Computed values

r2SCAN predicts that H trapped at a vacancy of Si in tungsten silicide (I4/mmm) (1 W and 4 Si around the hydrogen atom) has a d_min(H-W) of 1.76 Å, a d_min(H-Si) of 2.27 Å and a d(H–V_Si) with the vacancy at the nearest ideal Si site of 0.88 Å.